| Crystal | Space group | Case | Method | Remark | Result |
|---|---|---|---|---|---|
| Ru2RhCo | P2/m | +2.25% shear strain between [100] and [010] | rVV10 | - | mean density of states in a window of roughly ±0.2 eV centred on EF 1.319 states/eV per atom; average Fermi velocity 4.075 10⁵ m/s; elastic strain energy 3.701 meV/atom; shearing stress 3.912 GPa |
| Ti₂NbTa₂C₅ | R3m | -3% uniaxial strain parallel to [1-100] | DFT-LDA | - | mean density of states in a window of roughly ±0.2 eV centred on EF 0.285 states/eV per atom; elastic strain energy 15.69 meV/atom; uniaxial stress (+ tensile, − compressive) -16.36 GPa |
| CaAg | Cmcm | - | TPSS | - | mean density of states in a window of roughly ±0.2 eV centred on EF 0.582 states/eV per atom; average Fermi velocity 5.636 10⁵ m/s |
| manganese telluride | P6₃/mmc | pressure: 6 GPa | GGA-PBEsol | doubtful | mean density of states in a window of roughly ±0.2 eV centred on EF 0.589 states/eV per atom |
| CoNiGeSi | P4mm | -3% isotropic strain within the (100) plane | DFT-LDA | - | mean density of states in a window of roughly ±0.2 eV centred on EF 0.500 states/eV per atom; average Fermi velocity 3.318 10⁵ m/s; elastic strain energy 11.11 meV/atom; average in-plane normal stress (+ tensile, − compressive) -5.344 GPa |
| FeI2 | - | sheet, +1.2% biaxial strain in its plane | PW91 | - | mean density of states in a window of roughly ±0.2 eV centred on EF 1.129 states/eV per atom; degree of spin polarisation around EF -99.94 %; maximum site-projected spin moment 3.311 μ_B; elastic strain energy 1.493 meV/atom; mean in-plane 2D stress (positive = tensile) 0.489 N/m |
| BiRuTi₂O₆ | R3 | - | AM05 | - | mean density of states in a window of roughly ±0.2 eV centred on EF 0.335 states/eV per atom |
| Hf₂AlTiC₄ | Pmmm | - | WC | - | mean density of states in a window of roughly ±0.2 eV centred on EF 0.320 states/eV per atom |